Simulation summary

Within DFT (r2SCAN), the Σ9 (221) symmetric tilt grain boundary about the [1-10] axis in fcc Cu (extension normal to the interface at 0 K, in-plane cell vectors frozen, 80-site bicrystal, minimum width 5.1 Å, interfaces 12 Å apart, 450 eV kinetic energy cutoff, strain relative to the solute-free bicrystal length, tensile stress positive) is found to have a normal stress (at 0% strain) of -0.2 GPa, a normal stress (at 3% strain) of 5.7 GPa, a normal stress (at 6% strain) of 10.1 GPa, a normal stress (at 9% strain) of 13.5 GPa, a normal stress (at 10.5% strain) of 14.8 GPa and a normal stress (at 11.25% strain) of 15.4 GPa.
Within DFT (PBEsol), a perfect crystal of L12 Al3Sc ((111) planes pulled apart along their normal at 0 K, in-plane lattice constrained, no shear, smallest repeat cell with slip ruled out, positive for tension) is found to have a normal stress (at 30% strain) of 15.6 GPa.
Within DFT (r2SCAN), interstitial N at the Σ5 (310)[001] symmetric tilt grain boundary in bcc Mo (52-site bicrystal, 5.2 Å wide at its narrowest, GBs every 13 Å, one N atom per 0.31 nm² of GB, strained along the GB normal at 0 K with lateral lattice constants fixed, ε = 0 at the pristine bicrystal length, positive = tensile) is found to have a normal stress (at 12% strain) of 24.4 GPa.
Within RPBE, the Σ5 (310)[001] symmetric tilt grain boundary in fcc Ir (pulled along its normal at 0 K with the lateral lattice held, 44-site bicrystal 3.9 Å across at its narrowest with boundaries 14 Å apart, 450 eV cutoff, strain counted from the clean bicrystal's length, tension positive) is found to have a normal stress (at 0% strain) of 0.1 GPa, a normal stress (at 3% strain) of 13.4 GPa, a normal stress (at 6% strain) of 23.6 GPa and a normal stress (at 9% strain) of 27.3 GPa.
Within DFT (PBEsol), a perfect crystal of hcp Ru ((11-21) planes pulled apart along their normal at 0 K, in-plane lattice constrained, no shear, smallest repeat cell with slip ruled out, positive for tension) is found to have a normal stress (at 30% strain) of 44.9 GPa.
the Σ3 (112)[1-10] symmetric tilt grain boundary in bcc W (pulled along its normal at 0 K with the lateral lattice held, 20-site bicrystal 2.7 Å across at its narrowest with boundaries 13 Å apart, 450 eV cutoff, strain counted from the clean bicrystal's length, tension positive) was studied in DFT (PBEsol), where its normal stress (at 0% strain) equals 0.2 GPa, its normal stress (at 3% strain) equals 14.1 GPa, its normal stress (at 6% strain) equals 24.4 GPa, its normal stress (at 9% strain) equals 32.8 GPa, its normal stress (at 12% strain) equals 38.5 GPa and its normal stress (at 15% strain) equals 42.9 GPa.
a perfect crystal of fluorite NiSi2 ((111) planes pulled apart along their normal at 0 K, in-plane lattice constrained, no shear, smallest repeat cell with slip ruled out, positive for tension) was studied in DFT (PBEsol), where its normal stress (at 0% strain) equals -0.1 GPa, its normal stress (at 3% strain) equals 7.2 GPa, its normal stress (at 6% strain) equals 12.5 GPa, its normal stress (at 9% strain) equals 16.5 GPa, its normal stress (at 12% strain) equals 19.8 GPa and its normal stress (at 15% strain) equals 22.7 GPa.
the Σ9 (221) symmetric tilt grain boundary about the [1-10] axis in fcc Al (extension normal to the interface at 0 K, in-plane cell vectors frozen, 80-site bicrystal, minimum width 5.6 Å, interfaces 14 Å apart, 450 eV kinetic energy cutoff, strain relative to the solute-free bicrystal length, tensile stress positive) was studied in DFT (r2SCAN), where its normal stress (at 18% strain) equals 9.3 GPa, its normal stress (at 19.5% strain) equals 9.4 GPa, its normal stress (at 20.25% strain) equals 7.3 GPa, its normal stress (at 21% strain) equals 7.5 GPa, its normal stress (at 24% strain) equals 7.9 GPa and its normal stress (at 27% strain) equals 8.1 GPa.
Within DFT (r2SCAN), Tl substituting for Au at the Σ9 (221)[1-10] symmetric tilt grain boundary in fcc Au (one Tl atom per 0.51 nm² of boundary, pulled along its normal at 0 K with the lateral lattice held, 76-site bicrystal 5.8 Å across at its narrowest with boundaries 13 Å apart, strain counted from the clean bicrystal's length, tension positive) (remark: not fully relaxed; a rearranged structure's, as it has already given way in part) is found to have a normal stress (at 18% strain) of 4.5 GPa.